Simulation summary

With RPBE//r2SCAN+rVV10, we obtain for the etch step (*Si)(*SiH)2SiH + CF2(g) → (*Si)(*SiH)SiH-CF2-*SiH (CF2 inserting into the Si-Si chain bond) on Si(110), with one H on each top Si atom (1.25 nm² cell) (remark: r2SCAN+rVV10 missed its lab check on barriers) a barrier height ΔE‡ above the adsorbed pre-reaction complex of 0.58 eV, a barrier height relative to the separated reactants of 0.66 eV, a back-reaction barrier of 1.45 eV and a ΔE‡_overall (maximum of E_j − E_i with state j after state i) of 0.66 eV. With PBE0-D3(BJ)//ωB97X-D3(BJ), we obtain for the gas-phase dissociative ionization e⁻ + Ga(OH) → Ga + OH⁺ + 2 e⁻ (remark: not checked against measurements) a thermochemical onset at 0 K of 17.50 eV. With HSE06-D3//r2SCAN+rVV10, we obtain for RuO4 adsorbed on hydroxylated hexagonal La2O3(0001), with 10.0 OH per nm² (coverage 0.83 per nm², intact) (remark: not checked against measurements; its spin isn't that in which it was relaxed; one of several forms of this termination; the surface is metastable, as it has a lower form) an E_slab+ads − E_slab − E_ads,free of -1.60 eV. Calculations on t-Hf0.5Zr0.5O2:Gd (P42/nmc) with 6.25% Gd on the cation sublattice and 1.56% charge-compensating V_O on the O sublattice (film constrained in plane to the (111) net of the polar phase, biaxially strained by -2%, own lowest-energy orientation, alloy modeled by one Hf15Zr15Gd2O63 SQS) with r2SCAN meta-GGA (remark: not checked against measurements; the tetragonal cell is distorted, and is tetragonal only on average) yield a smallest pseudocubic lattice constant of 5.108 angstrom, a second-longest pseudocubic lattice parameter of 5.132 angstrom and a longest pseudocubic lattice constant of 5.240 angstrom. Calculations on Pca2₁ HfO2 with 6.25% Gd on cation sites, compensated by vacancies on 1.56% of O sites ((001) layer biaxially strained by +2%, one Hf30Gd2O63 quasirandom cell, no configurational averaging) with r2SCAN+rVV10 yield an effective coordination number of Gd of 6.4, an average bond length of Gd of 2.308 angstrom, an effective coordination number of Hf of 6.5, an average bond length of Hf of 2.140 angstrom, an effective coordination number of O of 3.3 and an average bond length of O of 2.145 angstrom. Calculations on a Ru atom (bonded to 8 C) of gaseous dicarbonyl(cyclopentadienyl)(ethyl)ruthenium (RuCpEt(CO)2) (isolated gas-phase molecule) with r2SCAN+rVV10 yield a shortest Ru-C bond distance of 1.85 angstrom and a maximum Ru–C bond length of 2.30 angstrom. With DD-RSH-CAM, we obtain for interstitial N in ZnInGaO4 [R3m] (remark: a lower state may be missing; this method missed its lab check on levels) an E_ZPL (electron capture, initial charge +3) of 2.46 eV, a relaxation energy for electron capture in charge state +3 of 1.62 eV, an average phonon energy for electron capture in charge state +3 of 133 meV and a classical barrier for nonradiative electron capture in the +3 charge state of 0.11 eV. With rev-vdW-DF2//r2SCAN+rVV10, we obtain for an inhibitor layer of 1,2,4-triazole (bound by triazole + OH* → C2H2N3* + H2O) on amorphous SiO2 with 4.1 OH per nm² (1.45 nm² cell) (remark: r2SCAN+rVV10 missed its lab check on layers' densities and losses; one patch of a glass that a learned potential made; the full layer is unfavourable at 200 °C and 100 Pa; the slab has a lower form; this layer may not form) an incremental reaction energy per molecule from 2.8 to 3.4 molecules per nm² of 0.73 eV and an incremental reaction energy per molecule from 3.4 to 4.1 molecules per nm² of 1.52 eV.